[PBEsol] ZrCuSn (P-6m2), on the lattice of ZrCuGa: phonon-induced electrical resistivity parallel to the basal plane at 300 K = 96.72 μΩ cm, e-ph resistivity at 300 K (I ∥ c) = 94.80 μΩ cm, dimensionless electron–phonon coupling λ_el-ph = 0.569, 300 K electron mean free path = 4.466 nm
[PBEsol] hexagonal ordered Hf2In0.5Al0.5 (P-6m2, hexagonal), on the lattice of Sc4InAl: phonon-induced electrical resistivity parallel to the basal plane at 300 K = 76.16 μΩ cm, e-ph resistivity at 300 K (I ∥ c) = 52.85 μΩ cm, dimensionless electron–phonon coupling λ_el-ph = 0.615, 300 K electron mean free path = 2.236 nm
[r2SCAN] hexagonal Sc2NS (P6_3/mmc, hexagonal): phonon-induced electrical resistivity parallel to the basal plane at 300 K = 19.15 μΩ cm, e-ph resistivity at 300 K (I ∥ c) = 162.0 μΩ cm, dimensionless electron–phonon coupling λ_el-ph = 0.361, 300 K electron mean free path = 5.835 nm
[r2SCAN] tetragonal SrRhGa6 (P4/mmm, tetragonal): phonon-induced electrical resistivity parallel to the basal plane at 300 K = 17.38 μΩ cm, e-ph resistivity at 300 K (I ∥ c) = 38.26 μΩ cm, dimensionless electron–phonon coupling λ_el-ph = 0.521, 300 K electron mean free path = 7.338 nm
[r2SCAN] tetragonal Y3AuZn2 (P4/mmm, tetragonal): phonon-induced electrical resistivity parallel to the basal plane at 300 K = 40.08 μΩ cm, e-ph resistivity at 300 K (I ∥ c) = 60.74 μΩ cm, dimensionless electron–phonon coupling λ_el-ph = 0.490, 300 K electron mean free path = 3.508 nm
[r2SCAN] ZrTiPt (I4mm): phonon-induced electrical resistivity parallel to the basal plane at 300 K = 23.49 μΩ cm, e-ph resistivity at 300 K (I ∥ c) = 35.60 μΩ cm, dimensionless electron–phonon coupling λ_el-ph = 0.524, 300 K electron mean free path = 5.213 nm
[PBEsol] tetragonal ZrAuAl2 (P4/mmm, tetragonal), on the lattice of ZrAuGa2: phonon-induced electrical resistivity parallel to the basal plane at 300 K = 16.47 μΩ cm, e-ph resistivity at 300 K (I ∥ c) = 13.46 μΩ cm, dimensionless electron–phonon coupling λ_el-ph = 0.332, 300 K electron mean free path = 9.412 nm
[r2SCAN] SrMgAl (P4/nmm): phonon-induced electrical resistivity parallel to the basal plane at 300 K = 15.05 μΩ cm, e-ph resistivity at 300 K (I ∥ c) = 92.83 μΩ cm, dimensionless electron–phonon coupling λ_el-ph = 0.282, 300 K electron mean free path = 9.275 nm
[PBEsol] Sc2AsSe (P63/mmc), on the lattice of Sc2AsTe: phonon-induced electrical resistivity parallel to the basal plane at 300 K = 26.15 μΩ cm, e-ph resistivity at 300 K (I ∥ c) = 115.7 μΩ cm, dimensionless electron–phonon coupling λ_el-ph = 0.314, 300 K electron mean free path = 5.335 nm
[r2SCAN] tetragonal SrPdSi3 (I4mm, tetragonal): phonon-induced electrical resistivity parallel to the basal plane at 300 K = 18.48 μΩ cm, e-ph resistivity at 300 K (I ∥ c) = 37.61 μΩ cm, dimensionless electron–phonon coupling λ_el-ph = 0.567, 300 K electron mean free path = 7.122 nm
[r2SCAN] tetragonal ZrTiCu4In2 (P4/mmm, tetragonal): phonon-induced electrical resistivity parallel to the basal plane at 300 K = 19.81 μΩ cm, e-ph resistivity at 300 K (I ∥ c) = 18.48 μΩ cm, dimensionless electron–phonon coupling λ_el-ph = 0.308, 300 K electron mean free path = 7.122 nm
[r2SCAN] TiNbGe (P-62m) (remark: doubtful): phonon-induced electrical resistivity parallel to the basal plane at 300 K = 107.6 μΩ cm, e-ph resistivity at 300 K (I ∥ c) = 184.9 μΩ cm, dimensionless electron–phonon coupling λ_el-ph = 0.486, 300 K electron mean free path = 2.437 nm
[r2SCAN] tetragonal HfNi6Ga (P4/mmm, tetragonal): phonon-induced electrical resistivity parallel to the basal plane at 300 K = 18.90 μΩ cm, e-ph resistivity at 300 K (I ∥ c) = 17.31 μΩ cm, dimensionless electron–phonon coupling λ_el-ph = 0.117, 300 K electron mean free path = 13.04 nm
[r2SCAN] tetragonal La2PTe (P4/mmm, tetragonal): phonon-induced electrical resistivity parallel to the basal plane at 300 K = 22.38 μΩ cm, e-ph resistivity at 300 K (I ∥ c) = 26.78 μΩ cm, dimensionless electron–phonon coupling λ_el-ph = 0.281, 300 K electron mean free path = 9.180 nm
[r2SCAN] tetragonal BaCo2GeP (I4mm, tetragonal): phonon-induced electrical resistivity parallel to the basal plane at 300 K = 17.59 μΩ cm, e-ph resistivity at 300 K (I ∥ c) = 37.94 μΩ cm, dimensionless electron–phonon coupling λ_el-ph = 0.233, 300 K electron mean free path = 10.28 nm
[r2SCAN] tetragonal MgLaAuGe2 (I-4m2, tetragonal): phonon-induced electrical resistivity parallel to the basal plane at 300 K = 125.1 μΩ cm, e-ph resistivity at 300 K (I ∥ c) = 63.46 μΩ cm, dimensionless electron–phonon coupling λ_el-ph = 1.158, 300 K electron mean free path = 2.587 nm